Simulation summary

Compound, Symmetry, Case, Method, Result
Fe4PtPdNi2, Cmmm, at 10 GPa, LDA, density of states N(E) averaged over approximately E_F ± 0.2 eV 0.746 states/eV per atom; near-E_F spin polarization -10.22 %; largest on-site spin moment 2.524 Bohr magnetons; magnetocrystalline anisotropy per atom (positive favours an easy axis over an easy plane) -0.027 meV per atom; MAE density (easy axis if positive) -0.378 MJ/m³; orbital magnetic moment μ_L of the most magnetic species 0.057 Bohr magnetons
LaAg2Ga2, I4/mmm, on the lattice of LaAg2Si2, PBEsol, density of states N(E) averaged over approximately E_F ± 0.2 eV 0.646 states/eV per atom
ZrTaW2C4, C2/m, at 3 GPa, optB88-vdW, density of states N(E) averaged over approximately E_F ± 0.2 eV 0.244 states/eV per atom
β-W, -, -, LDA, density of states N(E) averaged over approximately E_F ± 0.2 eV 0.385 states/eV per atom
Sc4AgNi2Mg, R-3m, -, BLYP, density of states N(E) averaged over approximately E_F ± 0.2 eV 0.833 states/eV per atom
Hf3Ni4, I4/mmm, on the lattice of Ti3Ni4, BEEF-vdW, density of states N(E) averaged over approximately E_F ± 0.2 eV 0.708 states/eV per atom
TiNiCu2, P21/m, +0.5% biaxial strain in the (001) plane, r2SCAN, density of states N(E) averaged over approximately E_F ± 0.2 eV 0.597 states/eV per atom; total energy per atom referenced to zero strain 0.525 meV per atom; average in-plane stress (tensile positive) 1.384 GPa